According to optB88-vdW//rev-vdW-DF2, the reaction Ru(acac)3* + O* → Ru(CH3C(O)CHC(CH2)O)(acac)2* + OH* on Ru(0001) precovered with 5.0 O per nm² (1.59 nm² cell, acac: acetylacetonate) (remark: the same calculation in rev-vdW-DF2 missed its lab check on clean surfaces' barriers; the clean surface's cell may differ in width) has an ETS(covered) − ETS(clean), both relative to the gas phase of 0.99 eV.
At the r2SCAN+rVV10//rev-vdW-DF2 level, the reaction MoH2Cp2* → MoHCp2* + H* on Mo(110) precovered with 11.4 O per nm² (1.75 nm² cell) (remark: the same calculation in rev-vdW-DF2 missed its lab check on clean surfaces' barriers; the layer has a lower arrangement that the search missed; the barrier may be far too high, as the path may not begin at the reactant's lowest pose; the layer rearranges into a higher form than its reference, and a lower one may exist; a lower path, on which other bonds change too, may exist; it binds differently on the clean surface) shows an ETS(covered) − ETS(clean), both relative to the gas phase of 4.07 eV.